formula	symmetry	system	theory	result
In3Pd2Ni	#164	-	LDA	D(E) averaged from about 0.2 eV below to about 0.2 eV above E_F 0.381 states/eV per atom
Bi2Zn2RbCs	#99	-	GGA-PBEsol	D(E) averaged from about 0.2 eV below to about 0.2 eV above E_F 0.135 states/eV per atom; VRH shear modulus G 9.87 GPa; polycrystalline Young's modulus (Hill) 24.75 GPa; elastic stiffness constant C11 38.45 GPa; elastic stiffness constant C12 9.97 GPa; elastic stiffness constant C13 10.50 GPa
Pt3Re	#139	-	WC	D(E) averaged from about 0.2 eV below to about 0.2 eV above E_F 0.665 states/eV per atom; average Fermi velocity 5.141 10⁵ m/s
WSeTe	#164	-	r2SCAN+rVV10	D(E) averaged from about 0.2 eV below to about 0.2 eV above E_F 0.343 states/eV per atom
Pt4ZrMg2Ge	#123	-	r2SCAN+SOC	D(E) averaged from about 0.2 eV below to about 0.2 eV above E_F 0.530 states/eV per atom
Ir3Fe	#139	-	LDA	D(E) averaged from about 0.2 eV below to about 0.2 eV above E_F 1.236 states/eV per atom; average Fermi velocity 3.671 10⁵ m/s; near-E_F spin polarization 2.27 %; highest spin magnetic moment among all atomic sites 2.113 μ_B
BiPb2Cd2As3	#5	-	r2SCAN+rVV10	D(E) averaged from about 0.2 eV below to about 0.2 eV above E_F 0.065 states/eV per atom
GaZn2AgSr	#44	at the lattice parameters of SrMgZn2Ga	GGA-PBEsol	D(E) averaged from about 0.2 eV below to about 0.2 eV above E_F 0.529 states/eV per atom; unscreened plasma energy averaged over polarisation directions 6.023 eV; orientation-averaged ρλ product 10.69 10⁻¹⁶ Ω m²
Y4PNS2	#10	-	LDA	D(E) averaged from about 0.2 eV below to about 0.2 eV above E_F 0.307 states/eV per atom
LaAu5Zn	I-4m2	-	r²SCAN	D(E) averaged from about 0.2 eV below to about 0.2 eV above E_F 0.382 states/eV per atom
MoTi2Nb3	#38	-	r2SCAN+D3(BJ)	D(E) averaged from about 0.2 eV below to about 0.2 eV above E_F 1.502 states/eV per atom
TiSn2Te6	#164	-	HSE06+D3(BJ)	D(E) averaged from about 0.2 eV below to about 0.2 eV above E_F 0.262 states/eV per atom